At the RPBE level, Hg substituting for Al at the Σ5 (210)[001] symmetric tilt grain boundary in fcc Al (one Hg atom per 0.18 nm² of boundary, pulled along its normal at 0 K with the lateral lattice held, 32-site bicrystal 4.0 Å across at its narrowest with boundaries 15 Å apart, strain counted from the clean bicrystal's length, tension positive) (remark: not fully relaxed) shows a normal stress σ at a strain of 13.5% of 3.4 GPa and a normal stress σ at a strain of 15% of 3.4 GPa.
According to GGA-PBEsol, H_i at the Σ3(111)[11̄0] STGB in bcc Mo (one H atom per 0.17 nm² of boundary, pulled along its normal at 0 K with the lateral lattice held, 30-site bicrystal 4.5 Å across at its narrowest with boundaries 14 Å apart, strain counted from the clean bicrystal's length, tension positive) (remark: not fully relaxed) has a normal stress σ at a strain of 17.25% of 21.3 GPa and a normal stress σ at a strain of 18% of 21.6 GPa.